Q: What does r2SCAN+rVV10 give for the etch step (*Ge)2(*GeBr)GeBr + Cl(g) → (*Ge)2GeBrCl + *GeBr• (Cl• breaking the Ge-Ge dimer bond) on Ge(100)-(2×1), with one Br on each dimer atom (1.28 nm² cell)?
A: The Ge-Cl distance at the transition state (a bond that the reaction forms) is 2.21 Å, the Ge-Ge distance at the transition state (a bond that the reaction breaks) is 2.81 Å and the lower bound on the transition state's imaginary frequency is 46 cm-1.